- Sc5ZrSb6 in C2/m, neutral Sc vacancy (site 3 of 3), 48-atom cell: r2SCAN D(E) averaged from about 0.4 eV below to about 0.4 eV above EF 0.223 states/eV per atom
- PtAu20Cu14 in R3: r2SCAN a-axis length 7.553 angstrom, lattice parameter c 32.59 angstrom
- rhombohedral Ga3B2P3Sb2 in R3m, No. 160, Al dopant on a Ga site (AlGa) (next to 3 P), x_Al = 8.33%: r2SCAN+SOC (remark: doubtful: differences from other cells or methods may come from unequal k-meshes, smearings or other settings) D(E) averaged from about 0.4 eV below to about 0.4 eV above EF 0.104 states/eV per atom
- orthorhombic Ag3In in Pmmn, No. 59: OFR2 D(E) averaged from about 0.2 eV below to about 0.2 eV above EF 0.311 states/eV per atom